First-principles data

compound	space group	system	theory	result	experimental value
trigonal In₃Au₂PtY₃	P31m, No. 157	-	r²SCAN+D3(BJ)-ATM	density of states within about 0.4 eV of the Fermi level 0.472 states/eV per atom	-
Ca2PbBr6	P-31m	(10-10) surface, 6.3 Å film	DFT-PBEsol	electron affinity 2.67 eV	-
orthorhombic ZrMnCu₂S₄	Fmm2, No. 42	-	DFT (r2SCAN)	largest spin moment on one atom 4.261 μB	-
tetragonal CuYSb₂	P4/nmm, No. 129	-	MACE-MPA-0 (machine-learned potential)	volume 23.0 Å³ per atom	-
tetragonal AuLa₅(110)	P4/mmm, No. 123	thickness t = 10.5 Å	DFT (r2SCAN)	surface energy 0.74 J/m²	-
CuPd₂Ca₂	-	(100)-cut slab, thickness t ≈ 7 Å (ordered-cell indices), Ba substitution at the outermost Ca sites	mBEEF	work function 2.53 eV	-
tetragonal Al₄Cu₂CoPt	I4/mmm, No. 139	-	DFT-PBEsol	volume 12.9 Å³ per atom	-
chalcopyrite CdSnP2	I-42d	Ti substituting for Sn, 1 in 8	hybrid DFT (HSE06)	calculated widest gap near the Fermi level 1.575 eV; calculated gap between filled and empty levels 1.575 eV	undoped CdSnP2 (I-42d): band gap = 1.2 eV